First-principles data

ordered CdSe0.75S0.25 (#31), gap: HSE06, wavelength: 248, period: 100, width: 30, height: 300 by Meep, on r²SCAN+rVV10 with the gap of HSE06 → WGP transmission T (λ = 248 nm) 16 %